Simulation summary

- CoH$_{3}$Lu(100) surface (space group #63), thickness t = 5.3 Å: HSE06 magnetic moment per atom 0.38 Bohr magnetons per atom
- O$_{3}$SrV(010) surface (space group #11), thickness t = 4.0 Å: r2SCAN magnetic moment per atom 0.20 Bohr magnetons per atom